First-principles data

LAK on r²SCAN geometries run on amorphous InGaZnO4 (a-InGaZnO4), H atom (neighbours Zn at 1.61 Å (which has 4 O), In at 1.98 Å (4 O); nearest O at 2.42 and 2.44 Å) with the most spin in its sphere at interstitial H (charge 0; as H on metal; nearest metals Zn at 1.6 Å, In at 2.0 Å, Zn at 2.5 Å, Zn at 2.7 Å and Ga at 3.0 Å) (remark: a learned potential made the glass; the structure isn't a minimum in HSE06; this form is never the stable one in HSE06) finished: one-third of the trace of the ¹H hyperfine tensor = 463 MHz, smallest-magnitude principal value of the ¹H hyperfine tensor = 462 MHz, intermediate-magnitude principal value of the ¹H hyperfine tensor = 463 MHz, ¹H hyperfine coupling tensor principal component (largest in magnitude) = 466 MHz